DFT results

## Cd2AgAl (space group F-43m)
SCAN results
remark: doubtful
average electron speed at the Fermi level: 12.91 10⁵ m/s

## cubic ReO3 (space group Pm-3m), -1% uniaxial strain along [001]
DFT (LDA) results
average electron speed at the Fermi level: 9.196 10⁵ m/s
elastic strain energy: 2.914 meV atom⁻¹
axial stress under uniaxial loading (tensile positive): -7.241 GPa

## L12 Cu3Ag (space group Pm-3m)
DFT (LDA) results
remark: doubtful
average electron speed at the Fermi level: 8.591 10⁵ m/s

## AgSn₂ (space group Fm3̄m, cubic)
DFT-PBE results
remark: doubtful
average electron speed at the Fermi level: 10.54 10⁵ m/s

## B2 ZnAu
AM05 results
remark: doubtful
average electron speed at the Fermi level: 15.06 10⁵ m/s

## SiGe (space group P63/mmc)
DFT-PBE results
average electron speed at the Fermi level: 11.71 10⁵ m/s
energy per atom referenced to the I4̄m2 structure: 31.79 meV atom⁻¹

## L12 AuCu3 (space group Pm-3m), -0.8% biaxial strain in the (001) plane
DFT-PBE results
remark: doubtful
average electron speed at the Fermi level: 8.294 10⁵ m/s

## rock-salt AgF (space group Fm3̄m, cubic), uniaxially strained by -2.4% along [001]
TPSS results
average electron speed at the Fermi level: 2.296 10⁵ m/s